Simulation summary

gas-phase activation of SiH4 by Ir(Me-amd)(CO)2 to give the oxidative addition product IrH(Me-amd)(SiH3)(CO)2, Me-amd: N,N'-dimethylacetamidinate / transition-state theory with Eckart tunneling on r²SCAN-D4//ωB97X-D3(BJ) (remark: the same calculation in ωB97M-V missed its lab check on rates; may be far slower at low pressure) / decadic logarithm of the reaction rate constant in cm³ per molecule per second at 100 °C in the high-pressure limit: -20.2 / decadic logarithm of the reaction rate constant in cm³ per molecule per second at 200 °C in the high-pressure limit: -18.9 / decadic logarithm of the reaction rate constant in cm³ per molecule per second at 300 °C in the high-pressure limit: -18.0 / decadic logarithm of the reaction rate constant in cm³ per molecule per second at 400 °C in the high-pressure limit: -17.3
gas-phase dissociative electron attachment e⁻ + SnEt3Cl → SnEt2Cl + C2H5⁻ / PBE0-D3(BJ)//ωB97X-D3(BJ) (remark: not checked against measurements) / 0 K thermochemical threshold energy: 3.00 eV
solid Ru(C18H30)(cod) (C18H30 has SMILES CCc1c(CC)c(CC)c(CC)c(CC)c1CC), molecular solid, P-1, 2 f.u. per primitive cell / rev-vdW-DF2 / mean r(Ru–C): 2.218 Å / closest intermolecular H···H contact: 2.07 Å / shortest intermolecular carbon–hydrogen contact distance: 2.75 Å / closest intermolecular C···C contact: 3.54 Å
hydrogenated amorphous silicon carbon nitride (SiCN:H) with 39 at.% H (model composition Si36N22C28H54), reaction Si-N + CH3OH → Si-OCH3 + H-N of one molecule with one Si-N bond, at one Si–N bond (1.75 Å) chosen for its low-lying transition state, where the attacked Si has 1 H and 3 N neighbors and the leaving N has 3 Si, at 113° and 122° to the bond / r²SCAN on r²SCAN+rVV10 geometries (remark: the same calculation in r2SCAN+rVV10 missed its lab check on reaction energies; the glass is a bond-switching model) / reaction energy ΔE referenced to the isolated molecule and the bare glass, negative if favorable: -0.01 eV
lone Si ad-atom on W(110) / transition-state theory on PBEsol with r²SCAN+rVV10's prefactor (remark: the same calculation in r2SCAN+rVV10 missed its lab check on barriers) / single-path hopping rate in the most favourable direction at 25 °C: 0.12 s⁻¹ / single-path hopping rate in the most favourable direction at 100 °C: 65 s⁻¹ / single-path hopping rate in the most favourable direction at 250 °C: 87000 s⁻¹ / single-path hopping rate in the most favourable direction at 400 °C: 4.7e+06 s⁻¹
aqueous HF + H3PO4 etch step that breaks the Si-O bond of the SiO2 model cluster Si(OSiH3)(OH)2-OSiH3, extra explicit H2O: 3, etchant: 1 mol/L, preassociated, mechanism: associative / ωB97M-V/SMD//B3LYP-D4 (remark: this method missed its lab check) / gas-phase electronic energy component of the Gibbs free energy of activation at 25 °C: -54.3 kJ/mol / implicit-solvent correction to the activation free energy at 25 °C: 37.9 kJ/mol / ZPE correction to the activation free energy at 25 °C: 13.0 kJ/mol / thermal enthalpy contribution to the Gibbs free energy of activation at 25 °C: -4.1 kJ/mol / −TΔS contribution to ΔG‡ at 25 °C: 68.1 kJ/mol
wurtzite GaN alloyed with Zn and Nb at 25% and 12.5% of the cation sites, respectively, cell relaxed to zero stress, single Ga30Zn12Nb6N48 SQS, lowest-energy polarization inversion path found with no imposed uniformity, 48 f.u. / r²SCAN+rVV10 / volume per cation at the transition state: 24.13 Å3 / c/a ratio at the transition state: 1.630 / calculated band gap (at the transition state): 1.3 eV
gas-phase addition Ta((CH3)3CN)(N(CH3)2)3 + SiH4 → TaH(SiH3NC(CH3)3)(N(CH3)2)3 / transition-state theory with Eckart tunneling on PBE0-D3(BJ)//ωB97X-D3(BJ) (remark: not checked against measurements; may be far slower at low pressure) / decadic logarithm of the reaction rate constant in cm³ per molecule per second at 100 °C in the high-pressure limit: -19.9 / decadic logarithm of the reaction rate constant in cm³ per molecule per second at 200 °C in the high-pressure limit: -18.7 / decadic logarithm of the reaction rate constant in cm³ per molecule per second at 300 °C in the high-pressure limit: -17.8 / decadic logarithm of the reaction rate constant in cm³ per molecule per second at 400 °C in the high-pressure limit: -17.2